Simulation summary

## Pb5 S1 Se7 Sn3 (space group Pm), Al substitutional on Sn (next to 2 S and 4 Se), on 1 of 6 sublattice sites
HSE06 hybrid DFT results
calculated widest band gap in the vicinity of the Fermi level: 0.544 eV
calculated occupied-unoccupied gap: 0.000 eV

## Ca2 Ge1 S4 (space group Ama2), Al substitutional on Ge, on 1 of 4 sublattice sites
vdW-DF-cx results
calculated widest band gap in the vicinity of the Fermi level: 2.588 eV
calculated occupied-unoccupied gap: 0.000 eV